Within DFT-r2SCAN, the (11-20) surface of Fe2CoNi3 in P-3m1 (7.4 Å film) is found to have a density of states N(E) averaged over approximately E_F ± 0.2 eV of 0.886 states/eV per atom, a spin polarisation near the Fermi level of -67.44 % and a max. atomic spin moment m_s of 3.250 μ_B.
A neutral Gd vacancy in CsGdTe4 in P4/nbm (24-atom cell, from the pure elements) was studied in DFT-r2SCAN (remark: doubtful), where its energy of formation equals 5.84 eV.
stannite Cu2GeHgS4 in I-42m was studied in DFT-PBEsol, where its optical reflectance for 589 nm light equals 30.89 %, its index of refraction at 589 nm equals 3.020, its imaginary part of the refractive index at 589 nm equals 1.149, its index of refraction at 193 nm equals 2.194, its imaginary part of the refractive index at 193 nm equals 1.739 and its strong-absorption edge at α = 10 × 10⁴ cm⁻¹ equals 1.407 eV.
A neutral Bi vacancy (6-fold site) in Ba3Bi4Sc2 in C2/m (27-atom cell, from the pure elements) was studied in WC (remark: doubtful: it includes the strain energy of another functional's geometry), where its energy of formation equals 2.09 eV.
Within DFT-PBEsol, In2MgRu in Cmcm is found to have a density of states N(E) averaged over approximately E_F ± 0.2 eV of 0.326 states/eV per atom, a G_Hill of 39.42 GPa, a modulus of elasticity (Hill average) of 102.9 GPa, a Poisson's ratio (Voigt–Reuss–Hill average) of 0.305, a longitudinal wave velocity of the polycrystalline aggregate of 4.286 km/s and an aggregate shear-wave velocity V_S of 2.269 km/s.
A neutral native Pt interstitial in AgAuIn3PtY3 in P3 (27-atom cell, from the pure elements) was studied in DFT-PBEsol, where its energy of formation equals 1.18 eV.
Within DFT-PBEsol, a sheet of HfS2Te2V is found to have a computed bandgap of 0.00 eV.
Within HSEsol, a neutral Zr vacancy (site 1 of 3) in Cu3Zr5 in P4/mmm (32-atom cell) is found to have a density of states N(E) averaged over approximately E_F ± 0.4 eV of 0.638 states/eV per atom.
O replacing N (site 3 of 4) in N7Nb3Ta4 in P-6m2 (3.57% O) was studied in DFT-HSE06, where its computed energy gap between occupied and unoccupied states equals 0.000 eV.
Within DFT-PBEsol, Ag replacing In (8-fold site) in BiIn10Sn4 in I4/m (1 in 20) is found to have a density of states N(E) averaged over approximately E_F ± 0.4 eV of 0.376 states/eV per atom.
Neutral antisite Cu on the Si sublattice in CuGeSiTi in P4/nmm (32-atom cell) was studied in r²SCAN+SOC, where its density of states N(E) averaged over approximately E_F ± 0.4 eV equals 0.459 states/eV per atom.
Within DFT-PBEsol, Ta substituting for Zr (next to 3 C and 3 N) in Zr2TiCN2 in P3m1 (1 in 8) is found to have a density of states N(E) averaged over approximately E_F ± 0.4 eV of 0.331 states/eV per atom.
Ge3Mo4V in I4/mcm was studied in DFT-PBEsol, where its elastic constant C33 equals 377.1 GPa, its elastic constant C44 equals 105.6 GPa, its Poisson's ratio (Voigt–Reuss–Hill average) equals 0.290, its longitudinal wave velocity of the polycrystalline aggregate equals 6.358 km/s, its aggregate shear-wave velocity V_S equals 3.457 km/s and its Debye temperature derived from elastic moduli equals 471.4 K.
O6ScY3 in R-3 was studied in DFT-HSE06, where its strong-absorption edge at α = 10 × 10⁴ cm⁻¹ equals 6.582 eV, its optical reflectance for 589 nm light equals 9.980 %, its index of refraction at 589 nm equals 1.924, its imaginary part of the refractive index at 589 nm equals 0.000, its index of refraction at 193 nm equals 2.577 and its imaginary part of the refractive index at 193 nm equals 0.049.
The (100) surface of Sc2CuGa2 in P4/mbm (12.9 Å film) was studied in MS1, where its density of states N(E) averaged over approximately E_F ± 0.2 eV equals 0.736 states/eV per atom.
Within DFT-r2SCAN, Cl substituting for O in cubic antiperovskite Ca3GeO in Pm-3m (1 in 8) is found to have a unit cell dimension a of 4.775 Å, an average distance from the impurity site to the 6 nearest atoms of 2.574 Å and a relative change in mean atomic volume of 3.805 %.
Within DFT-HSE06, the (010) surface of TiSi3C4 in Cm (4.7 Å film) is found to have a specific surface energy of 2.47 J/m².
C4HfTi2W in R-3m was studied in r²SCAN+SOC, where its density of states N(E) averaged over approximately E_F ± 0.4 eV equals 0.258 states/eV per atom.
PbSSeSn in Cm was studied in DFT-HSE06, where its computed widest gap in the density of states around E_F equals 1.224 eV and its computed energy gap between occupied and unoccupied states equals 1.224 eV.
Neutral antisite Hf on the Na sublattice (site 1 of 2) in GeHfNa2Se4 in P2/m (32-atom cell, from the pure elements) was studied in PET-OMAD-S (machine-learned potential), where its energy of formation equals 1.09 eV.
The (001) surface of ZrO2 in C2/m (13.0 Å film) was studied in DFT (LDA), where its conduction band minimum below the vacuum level equals 4.40 eV. Measurements on ZrO2 (phase not stated) find an electron affinity of 2.5 eV.
Within DFT-r2SCAN, Hf3TaMn2Au18 in I4mm is found to have an E_form of -0.12 eV per atom.
Within DFT-HSE06, the BGaP2 (11-20) surface in P3m1 (7.0 Å film) is found to have a specific surface energy of 0.47 J/m².
A neutral Zn vacancy (site 1 of 2) in MgIr4Zn2Ga in P4/mmm (32-atom cell, from the pure elements) was studied in r²SCAN+SOC (remark: doubtful: it includes the strain energy of another functional's geometry), where its energy of formation equals 2.73 eV.